DFT results

Within RPBE, grain-boundary diffusion of S along the Σ11 (332)[1-10] symmetric tilt boundary of fcc Cu (remark: the same calculation in r2SCAN missed its lab check) is found to have an E(substitutional S) − E(most stable S state there) of 0.01 eV, an excess energy of the S_Cu–V_Cu defect complex over the most favorable S state there of 0.23 eV and an interstitial or interstitialcy S defect energy, with the most stable S state there as zero of 0.00 eV.

S diffusion along the coincidence interface of Cu(111) with two sheets of graphene (12 surface cells on 13 of graphene, rotated 16.1°, with graphene strained by -1.5% and -1.5%) was studied in r2SCAN+rVV10 (remark: the same calculation in r2SCAN missed its lab check; an idealized interface), where its E(substitutional S) − E(most stable S state there) equals 0.00 eV, its excess energy of the S_Cu–V_Cu defect complex over the most favorable S state there equals 0.53 eV and its interstitial or interstitialcy S defect energy, with the most stable S state there as zero equals 0.83 eV.

Within r2SCAN, S diffusion along the Ir(111)/N-terminated TiN(111) coincidence interface (16:13 coincidence cell, rotation angle 13.9°, TiN strained by 0.8% and 0.8%) (remark: this method missed its lab check; an idealized interface) is found to have an E(substitutional S) − E(most stable S state there) of 0.02 eV, an excess energy of the S_Ir–V_Ir defect complex over the most favorable S state there of 0.60 eV and an interstitial or interstitialcy S defect energy, with the most stable S state there as zero of 0.00 eV.

S diffusion along the coincidence interface of Rh(111) with Al-terminated α-Al2O3(0001) (matched at 3:1 surface cells, rotated by 30°, Al2O3 strained by -2.2% and -2.2%) was studied in RPBE (remark: the same calculation in r2SCAN missed its lab check; an idealized interface; the cell's two interfaces act on each other across the thin layer), where its E(substitutional S) − E(most stable S state there) equals 0.00 eV, its excess energy of the S_Rh–V_Rh defect complex over the most favorable S state there equals 0.35 eV and its interstitial or interstitialcy S defect energy, with the most stable S state there as zero equals 1.08 eV.

S diffusion along the Σ11 (113)[1-10] symmetric tilt grain boundary in fcc Ir was studied in RPBE (remark: the same calculation in r2SCAN missed its lab check), where its E(substitutional S) − E(most stable S state there) equals 0.00 eV, its excess energy of the S_Ir–V_Ir defect complex over the most favorable S state there equals 0.54 eV and its interstitial or interstitialcy S defect energy, with the most stable S state there as zero equals 1.30 eV.

S diffusion along the coincidence interface of Cu(111) with Ru(0001) (near-coincidence match 13:12, rotated through 16.1°, Ru layer strained in plane by -2.7% and -2.7%) was studied in r2SCAN (remark: this method missed its lab check; an idealized interface), where its E(substitutional S) − E(most stable S state there) equals 0.00 eV, its excess energy of the S_Cu–V_Cu defect complex over the most favorable S state there equals 0.12 eV and its interstitial or interstitialcy S defect energy, with the most stable S state there as zero equals 0.58 eV.